| Compound | Space group | System | Functional | Result |
|---|---|---|---|---|
| wurtzite GaP | P63mc | (10-10) surface, 13.3 Å film | PBEsol | average distance from each atom to its closest neighbor 2.321 Å; separation of the film's two opposite outermost atomic planes 11.50 Å; shortest interatomic contact 2.248 Å |
| MoSeTe | P-3m1 | freestanding sheet, 3-layer stack | rev-vdW-DF2 | average distance from each atom to its closest neighbor 2.610 Å; distance between the outermost atomic planes 17.07 Å; mean interlayer distance 6.786 Å |
| InGaAsSb | R3m | (11-20) surface, 8.8 Å film | PBE | average distance from each atom to its closest neighbor 2.606 Å; separation of the film's two opposite outermost atomic planes 7.757 Å; shortest interatomic contact 2.506 Å |
| GaAl4As4Sb | R3m | (11-20) slab, 4.1-Å-thick slab | PBEsol | average distance from each atom to its closest neighbor 2.421 Å; separation of the film's two opposite outermost atomic planes 2.978 Å; shortest interatomic contact 2.394 Å |
| Sc4InN5 | I4/mmm | (110) slab, 4.6-Å-thick slab | PBE | average distance from each atom to its closest neighbor 2.156 Å; separation of the film's two opposite outermost atomic planes 2.413 Å; shortest interatomic contact 2.121 Å |
| In2GaPSb2 | Imm2 | (010) slab, 13.3-Å-thick slab | PBE | average distance from each atom to its closest neighbor 2.613 Å; separation of the film's two opposite outermost atomic planes 11.51 Å; shortest interatomic contact 2.542 Å |
| TaVP2 | Imm2 | (010) slab, 8.2-Å-thick slab | PBE | average distance from each atom to its closest neighbor 2.411 Å; separation of the film's two opposite outermost atomic planes 6.684 Å; shortest interatomic contact 2.365 Å |
| face-centered cubic Ir | - | (001) slab, 5.8-Å-thick slab | PBEsol | average distance from each atom to its closest neighbor 2.648 Å; separation of the film's two opposite outermost atomic planes 3.659 Å; shortest interatomic contact 2.648 Å |